Simulation summary

According to r²SCAN, a Ga atom (bonded to 4 O; 3.87 Å from the defect) at an O vacancy with one H 2.1 Å away (charge -1; as H on metal; the missing O was bonded to 3 Ga; the metals nearest to the vacant site are Ga at 1.5 Å, Ga at 1.6 Å, Ga at 2.1 Å, Ga at 3.2 Å and Zn at 3.3 Å) in amorphous Ga-Zn-O with Ga:Zn = 5:1 (remark: not checked against measurements; a learned potential made the glass; metals trap two of the electrons; without the cell's charged background, about 0.2 eV higher per unit of positive charge; with the core hole its sign may differ) has a Ga 1s BE shift (initial state only) vs. mean Ga BE of the defect-free film of 0.15 eV and a defect-induced initial-state shift in the Ga 1s binding energy of the same atom of -0.20 eV.

According to HISS, H interstitial in 3:1:2 (In:Hf:Zn) amorphous In-Hf-Zn oxide (remark: a learned potential made the glass; not checked against measurements; in r2SCAN it would probably ionise first at some sites) has a standard deviation among sites of the lowest barrier to a single H jump between cations, q = -1 of 0.36 eV and a σ over sites of the lowest single-hop barrier for metal-bonded H to hydroxyl, charge -1 of 0.48 eV.

According to r²SCAN on r²SCAN+rVV10 geometries, one triplet O2 molecule in Al2O3 (amorphous) (remark: not checked against measurements; a learned potential made the glass; the search can miss sites where the gas takes an electron or reacts) has a binding energy at the deepest site in the host (free gas as zero, negative if bound, median across 5 cells) of 0.75 eV.

At the collision-limit rate theory on PBE0-D3(BJ)//ωB97X-D3(BJ) level, the ligand redistribution TiH3I(g) + BH3(g) → TiH4(g) + BH2I(g) (remark: not checked against measurements; no saddle was found, and the real rate may be far lower; the pair may be trapped as a complex) shows an upper bound on log10 k_HPL at 100 °C (k in cm³/molecule/s) of -26.5, an upper bound on log10 k_HPL at 200 °C (k in cm³/molecule/s) of -22.9, an upper bound on log10 k_HPL at 300 °C (k in cm³/molecule/s) of -20.5 and an upper bound on log10 k_HPL at 400 °C (k in cm³/molecule/s) of -18.9.

At the HSE06 on r²SCAN geometries level, an O atom (bonded to 2 Ga and 1 Zn; 3.78 Å from the defect) at an O vacancy (charge +2; the missing O was bonded to 2 Ga and 1 Zn; nearest metals Ga at 2.0 Å, Zn at 2.5 Å, Zn at 3.1 Å, Ga at 3.2 Å and Zn at 3.4 Å) in non-crystalline In–Ga–Zn oxide with [In]:[Ga]:[Zn] = 1:3:6 (remark: such values missed their lab check; a learned potential made the glass; includes a lasting rearrangement of the glass) shows a ¹⁷O C_Q of 3.69 MHz.

At the rev-vdW-DF2 with HSE06 band edges level, Ba on Ta's site in ferroelectric LiTaO3 in R3c (with the pure elements as reservoirs) (remark: not converged with the cell's size; not checked against measurements) shows a defect formation energy with EF halfway between the VBM and CBM of 6.89 eV and an equilibrium charge state for a mid-gap Fermi level of -3 e.

At the PBEsol on HSE06 geometries level, Ge on Y's site next to interstitial H in cubic Y2O3 in Ia-3 (charge +1, spin 1/2, on the Y site with 6 O at a mean 2.28 Å, about C1 symmetry, nucleus: H with 1 O at 0.98 Å and 2 Y at 2.58 to 2.73 Å, part of the defect, 2.11 Å from the atom with the most spin) (remark: this charge is never the stable one) shows an isotropic component of the ¹H hyperfine tensor of -4.34 MHz, a ¹H anisotropic hyperfine constant b (A∥ = a + 2b) of 20.4 MHz and a local spin population from Voronoi analysis of 0.146 electrons.

According to r²SCAN, an In atom (with a share of the trapped electrons; neighbours O at 2.13, 2.19, 2.19 and 2.22 Å; nearest metal In at 3.01 Å; 1.68 Å from the defect) at an O vacancy (charge 0; the missing O was bonded to 3 In; nearest metals In at 1.7 Å, In at 1.9 Å, In at 2.0 Å, In at 3.6 Å and Zn at 3.7 Å) in non-crystalline In–Ga–Zn oxide with [In]:[Ga]:[Zn] = 3:1:1 (remark: such values missed their lab check, which had only other elements; a learned potential made the glass) has a ¹¹⁵In nuclear quadrupole coupling constant (C_Q) of -173 MHz and a η (EFG) of 0.27.

At the DD-r²SCAN level, the H–Sc complex (H(i)–Sc(Al)) in wurtzite aluminum nitride (in its lowest form at each charge) (remark: not checked against measurements) shows a relaxation volume of the defect with charge +1, electron chemical potential at the VBM of 8.8 Å³, a relaxation volume in charge state +1 with the Fermi level at the conduction band minimum of 15.9 Å³, a slope of defect formation energy vs. (001) biaxial tensile strain, charge state +1, Fermi level at VBM of -119 meV/%, a minimum ∂E_form/∂ε over orientations, uniaxial tension along [100] with lateral relaxation, charge state +1, Fermi level at Ev of -51 meV/% and a maximum strain derivative of the defect formation energy over orientations, uniaxial tension along [100], charge state +1, Fermi level at the VBM of -38 meV/%.

According to ωB97M-V//ωB97X-D3(BJ), the insertion reaction ScBr3 + SiHCl → Sc(SiHBrCl)Br2 in the gas phase (remark: this method missed its lab check on transition metals' reaction enthalpies; a species has a lower isomer; the bond is only partly broken in the product) has an enthalpy of reaction at 298 K of -128.3 kJ mol⁻¹, a ΔrG(100 °C, 1 bar) of -69.2 kJ mol⁻¹, a ΔrG(200 °C, 1 bar) of -52.8 kJ mol⁻¹, a ΔrG(300 °C, 1 bar) of -36.4 kJ mol⁻¹ and a ΔrG(400 °C, 1 bar) of -20.2 kJ mol⁻¹.

According to optB86b-vdW, a bilayer of α-In2Se3-type Al2Se3 (fourfold side down) in AbBcA BaAcB stacking (sites lettered from the bottom, anions in capitals) (remark: not checked against measurements; rough, as the gap is nearly or fully closed; sensitive to the choice of valence shells) has an interlayer distance between facing atomic planes of 3.260 Å.

At the DD-PBE0 on HSE06 geometries level, a substitutional Li dopant (Li(C)) in cubic diamond (carbon) (charge +1, spin 1, about C3v symmetry, nucleus: Li with 10 C at 1.73 to 2.43 Å, part of the defect, 1.73 Å from the atom with the most spin) (remark: may be spin-contaminated) shows an isotropic HFCC of ⁷Li of 63.0 MHz, an axial component b of the ⁷Li hyperfine tensor (A∥ = A_iso + 2b) of -6.21 MHz, a CQ(⁷Li) of -0.10 MHz and a local spin population from Voronoi analysis of 0.214 electrons.

At the HSE06 level, complex of one oxygen vacancy and 2 hydrogen atoms near the m-HfO2(001)/a-SiO2 interface (0.2 Å into the monoclinic HfO2 from interface 1) (remark: one site in one model; the defect moves or rebonds away from this site; a nearby site is lower; a lower state of another sort isn't counted; includes a wider rearrangement of the stack; not checked against measurements) shows an Eb relative to 2 free H atoms (positive if bound), at fixed charge q = +2 of 3.44 eV.

According to r²SCAN+rVV10, a surface Ta atom (bonded to 5 N, and to N of the adsorbate; 0.7 Å below the adsorbate-free surface's top heavy atom) beside intact adsorbed trisilylamine on clean, distorted cubic TaN(100) surface (coverage 0.65 per nm²) (remark: the thin slab distorts; the surface is metastable, as it has a lower form; at best metastable, as a reacted form is lower; a bond of the surface opens) has a length of the shortest tantalum–nitrogen bond of 2.19 Å, a max. Ta-N bond distance of 2.39 Å and a surface–adsorbate Ta–N bond length of 2.31 Å.

At the r²SCAN level, an O atom (bonded to 3 In and 1 Zn; to 2 In and 1 Zn without the defect; 3.35 Å from the defect) at interstitial H (charge -1; as a hydroxyl; nearest metals Zn at 2.3 Å, In at 2.5 Å, In at 2.7 Å, In at 2.8 Å and In at 2.9 Å) in amorphous In-Zn-O with In:Zn = 2:1 (remark: such values missed their lab check; a learned potential made the glass; it may ionize in a larger cell; metals trap two of the electrons, and in HSE06 such forms are almost never as stable as charge +1) shows a ¹⁷O C_Q of -0.99 MHz and a η (EFG) of 0.27.

According to DD-PBE0 on HSE06 geometries, Rh on Ga's site in wurtzite GaN in P63mc (charge 0, spin 1, about C3v symmetry, nucleus: Ga with 4 N at 1.94 to 1.95 Å, 6.39 Å from the atom with the most spin, mean of 6 alike) (remark: the isotropic part lacks core polarization) has a Fermi contact term for ⁶⁹Ga of 2.84 MHz and a ⁶⁹Ga anisotropic hyperfine parameter b (A∥ = a + 2b) of 0.28 MHz.

According to r²SCAN with semicore states, an O atom (bonded to 3 In and 1 Zn at 1.98 to 2.25 Å) in non-crystalline In–Ga–Zn oxide with [In]:[Ga]:[Zn] = 10:1:1 (defect-free, quenched sample 5) (remark: such values missed their lab check; a learned potential made the glass) has a ¹⁷O C_Q of -2.61 MHz.

According to PBEsol + non-self-consistent spin-orbit coupling on rescaled r²SCAN geometries, a freestanding (111) thin film (t = 1.93 nm) of tantalum carbide (TaC) in #225 (15 atomic layers, both faces Ta-terminated) has a Fermi-level DOS per atom of 0.376 states/(eV atom).

At the HSE06 on r²SCAN geometries level, an O atom (bonded to 4 In; 3.42 Å from the defect) at an O vacancy (charge +2; the missing O was bonded to 2 In and 2 Zn; nearest metals Zn at 2.4 Å, In at 2.6 Å, Zn at 2.6 Å, In at 2.7 Å and In at 3.3 Å) in amorphous In-Ga-Zn oxide (In:Ga:Zn = 5:1:3) (remark: such values missed their lab check; a learned potential made the glass; includes a lasting rearrangement of the glass) shows a ¹⁷O C_Q of 3.11 MHz.

At the r²SCAN molecular dynamics level, the recoil ejection of MoCl from the surface of (100)-oriented molybdenum with 1.3 × 10¹⁴ chlorine atoms/cm² added to its bare surface (kick along the outward normal to the group MoCl as a whole with ligands that it shared with its neighbours, which has 9 Mo-Mo and 1 Cl-Mo bonds to the surface and whose Mo lies 2.11 Å below the highest atom, 0.79 nm² cell at 0 K, one trajectory after a recoil of 8.232 eV) shows a perpendicular kinetic energy E⊥ of MoCl at 15.9 fs of 6.86 eV, a perpendicular kinetic energy E⊥ of MoCl at 33.59 fs of 5.11 eV, a perpendicular kinetic energy E⊥ of MoCl at 53.54 fs of 3.80 eV, a perpendicular kinetic energy E⊥ of MoCl at 76.5 fs of 2.79 eV, a perpendicular kinetic energy E⊥ of MoCl at 101.5 fs of 2.04 eV and a perpendicular kinetic energy E⊥ of MoCl at 131 fs of 1.42 eV.

According to HSE06 on r²SCAN+rVV10 geometries, antipolar orthorhombic (Pbca) Hf0.5Zr0.5O2 with Eu on 12.5% of the cation sites and compensating vacancies on 3.12% of the O sites (stress-free, one quasi-random Hf14Zr14Eu4O62 cell) (remark: not checked against measurements) has a relative energy (polar Pca2_1 phase = 0) of 1.7 meV per formula unit.

According to r²SCAN, the H–O complex (H(i)–O(C)) in 4H-silicon carbide (4H polytype, charge -1, on the C site with 4 Si at 1.89 Å) has a Bader partial charge q on one silicon atom lying 2.7 Å from the defect center of 2.72 e, a Bader partial charge q on one carbon atom lying 2.9 Å from the defect center of -2.71 e, a Bader partial charge q on one carbon atom lying 3.0 Å from the defect center of -2.73 e, a Bader partial charge q on one silicon atom lying 3.0 Å from the defect center of 2.72 e, a Bader partial charge q on one carbon atom lying 3.1 Å from the defect center of -2.76 e and a Bader partial charge q on one carbon atom lying 3.4 Å from the defect center of -2.71 e.

According to harmonic transition-state theory on RPBE//rev-vdW-DF2, SiH2I2* → SiH2I* + I* on F-precovered, Si-terminated tetragonal MoSi2(112) (14.5 F/nm²) (1.24 nm² cell) (remark: the layer has a lower arrangement that the search missed; the surface itself rearranges; the layer rearranges into a higher form than its reference, and a lower one may exist; may include a further rebuilding of the surface; only an estimate, as no saddle converged) has a log10 γ (reaction probability per gas-phase collision with the surface, no blocking by the layer, 300 °C) of -56.4.

According to HSE06, vanadium (V, which isn't a vacancy) on Ti's site in tetragonal SrTiO3 in I4/mcm (charge -1, spin 1, about C1 symmetry) (remark: some of the distortion may be the host's own) has a summed spin population Σρ(O) of 0.11 electrons, a summed spin population Σρ(Sr) of 0.01 electrons, a summed spin population Σρ(Ti) of 0.14 electrons and a summed spin population Σρ(V) of 1.75 electrons.

At the RPBE on r²SCAN geometries level, vacancy-mediated migration of Os in vanadium aluminum carbide (V2AlC) in #194 (on Al's site, paired with a vacancy of Al) (remark: the same calculation in r2SCAN missed its lab check; diffusion in real samples may be far faster) shows a diffusion activation energy at the equilibrium vacancy concentration, bulk Al reference of 3.93 eV.

According to r²SCAN+rVV10, the band of the N-C stretch of CH2 bonded to C and N (mixed with the rock of CH3 bonded to C; C-C stretch of CH3 bonded to C; the lower in wavenumber of 2 such; one mode per cell) at the reacting site before the step (O)2Hf(NEtMe)2* + H2O → (O)2Hf(NEtMe)(OH)* + HNEtMe (earlier: Hf(NEtMe)4 binds at O-H and loses NEtMe as HNEtMe, then the grafted group loses NEtMe as HNEtMe to another O-H) on a-SiO2 surface at a coverage of 4.1 OH/nm² (1.5 nm² cell) (remark: not checked against measurements; one small patch, and a learned potential made the glass) has an IR intensity per cell with the field normal to the surface of 22 km/mol.

At the r²SCAN+rVV10 level, InMe3 adsorbed on bare WC(0001), ending in W (coverage 1.14 per nm², reacted: split into InCH3 (on W) and 2 × CH3 (on W), 2 In-C bonds opened) shows an adsorbate Bader charge (all original atoms) of -1.18 e and an adsorption-induced work function change of -1.24 eV.

At the HSE06 level, the Si-site vacancy in the interface region of Al2O3 on a 4H-SiC(0001) substrate (5.9 Å into the 4H-SiC from interface 1, the Si face, (0001), of 4H-SiC against Al2O3, at a site bonded to 4 C) (remark: one site in one model; the defect moves or rebonds away from this site; this method missed its lab check) shows a vertical +2-to-+1 level measured from the valence band maximum of 4H-SiC of 1.74 eV, a Franck-Condon shift in the final state of the +2 → +1 charge transition of 0.38 eV, a vertical +1-to-+2 level measured from the valence band maximum of 4H-SiC of 0.98 eV, a Franck-Condon shift in the final state of the +1 → +2 charge transition of 0.39 eV and a mass-weighted structural difference between the equilibrium geometries in charge states +2 and +1 of 0.9 amu^½ Å.

According to LC-ωPBE-D3(BJ)/SMD//B3LYP-D4, Ge–O bond cleavage in Ge(OH)3-OGe(OH)3 (a cluster model of GeO2) by F⁻ in aqueous solution (no further explicit waters, etchant at 1 mol/L, associative path) (remark: this method missed its lab check; with so few waters the separated reactants lie too high, so the etchant seems too reactive) has a Gibbs free energy of the reactant complex relative to the separated reactants at 25 °C of -54.8 kJ mol⁻¹, a G_rel of the 1st TS (forming Ge–F bond, 25 °C, zero at separated reactants) of -48.2 kJ mol⁻¹, a Gibbs free energy of the intermediate (adduct) relative to the separated reactants at 25 °C of -69.7 kJ mol⁻¹ and a relative Gibbs energy of the post-reaction complex (25 °C, separated reactants as zero) of -20.1 kJ mol⁻¹.

At the HSE06 ΔSCF level, an O atom (bonded to 3 Al at 1.82 to 1.88 Å; 4.3 Å from the defect's centre; 4.4 Å into the amorphous Al2O3 from the interface at the N face (000-1) of GaN) at interstitial H (charge +1; 2.6 Å into the amorphous Al2O3 from the interface at the Ga face (0001) of GaN) in a stack of (0001) GaN capped with Al2O3 (remark: atoms' shifts narrowly missed their lab check; one small model of the interface; the glass has partly ordered) shows an O 1s XPS peak shift toward higher binding energy from the average position inside the amorphous Al2O3 before the defect is introduced of 0.28 eV.

At the RPBE//rev-vdW-DF2 level, Al(C2H5)3(ads) on Al3Ta(110) (Al-term., 5.0 C2H5/nm² preadsorbed) (1.4 nm² cell) (remark: the same calculation in rev-vdW-DF2 missed its lab check on clean surfaces; it may split as it lands; an adsorbed state may be short-lived; it binds differently on the clean surface) shows a change in adsorption energy relative to the clean surface (positive = weaker binding) of 0.34 eV.

At the LAK on r²SCAN geometries level, a Ga atom (bonded to 4 O; to 5 O without the defect; 2.25 Å from the defect) at an O vacancy (charge 0; the missing O was bonded to 1 In, 2 Ga and 1 Zn; nearest metals In at 1.6 Å, Ga at 2.0 Å, Zn at 2.1 Å, Ga at 2.2 Å and Zn at 3.6 Å) in non-crystalline In–Ga–Zn oxide with [In]:[Ga]:[Zn] = 1:3:2 (remark: such values missed their lab check; a learned potential made the glass) shows a quadrupole interaction constant C_Q of the ⁷¹Ga nucleus of 22.8 MHz.